formula & symmetry & case & theory & remark & average DOS within approximately ±0.4 eV of the Fermi level [states/eV per atom] \\
\hline
cubic AlPtLi$_{2}$ & F-43m & neutral Li-on-Al antisite defect (Li$_{Al}$), cell size N$_{atoms}$ = 64 & PBEsol & doubtful & 0.341 \\